First-principles data

DFT (r2SCAN) gives NiAs-type nickel selenide a mass per unit volume of 7.08 g/cm³, a decomposition energy ΔE_d (compound minus competing phases) of -13 meV/atom and an E_coh of 3.94 eV atom⁻¹. Experiment gives it a density of 7.2 g/cm³ (hexagonal, 298 K). Experiment gives NiSe (phase not stated) a cohesive energy of 728 kJ/mol (heats of formation). the study of a defect (r²SCAN, against HSE06's band edges) predicts that H_i in defect chalcopyrite zinc aluminum telluride has a defect formation energy at mid-gap under the most favorable growth conditions of 1.71 eV. Our DFT code (PBEsol) gives Si: the Si(001) surface with 3 P and 3 H added, and 2 Si removed, structure 41070a an energy relative to the starting structure of -2.42 eV. the free ion's multiplets gives Tm2TeS2 (space group Immm, no. 71) an effective magnetic moment of the free f ion at 300 K of 7.6 μ_B. r²SCAN+rVV10 gives potassium hexachlorohafnate (space group I4/m, no. 87) a volume of 26.8 Å³ per atom. DFT (r2SCAN) gives the (110) surface of SnP (space group I4mm) a work function Φ of 4.29 eV. hybrid DFT (HSE06) predicts that RbLaS2 (space group R-3m) has a calculated E_g (direct) of 3.74 eV. DFT (r2SCAN) gives CaBeGe (0 0 1) (space group P4/nmm, no. 129) a work function Φ of 2.09 eV. DFT (PBE) predicts that Th5GeS4 (space group I4/mmm, no. 139) has a ΔE_f of -1.63 eV atom⁻¹. G0W0 from r²SCAN predicts that Cs3As2Cl9 (space group R3m) (start: r²SCAN) has a lowest direct E_g^QP (G0W0 from r2SCAN) of 5.23 eV and a r2SCAN-based G0W0 direct–fundamental gap difference of 0.48 eV. effective-mass theory with HSE06 parameters and dopant level predicts that +0.45%-strained Si with [B] = 2 × 10¹⁴ cm⁻³ has an E_b of 35.6 meV and a root-mean-square radius of 2.95 nm. VASP (PBEsol) predicts that GaSb:Zn (N_Zn = 10^18.16 cm⁻³, T_growth = 425 °C, anion share = 0.7) (remark: in holes, at the solubility limit) has a base-10 logarithm of the doping limit per cm³ of 20.56. HSE (33% exact exchange) with PBEsol spin-orbit shift predicts that lithium-doped ZnTe containing 30 mol% MgTe, with a dopant concentration of 10^18.3 cm⁻³, after growth in 10^0 bar of hydrogen at 1000 °C and anion share 0.75 followed by annealing at 450 °C has an acceptor level E_A of 0.0935 eV. DFT (PBE) predicts that the (0001) surface of CsLa2Au3Si3 (space group P-6m2) (another cut) has a surface energy σ of 0.51 J m⁻². VASP (PBEsol with hybrid band edges) predicts that SiGe alloy (Ge content: 45%, B concentration: 10^19.87/cm³, growth: 900 °C in 10^0 bar hydrogen, post-growth anneal: 625 °C) (remark: an upper limit) has a log10 of the compensating charge concentration in cm⁻³ of 12. DFT (r2SCAN) predicts that Mg2Ni3P (space group R-3m, no. 166) has a net magnetization of 0.00 μB/atom.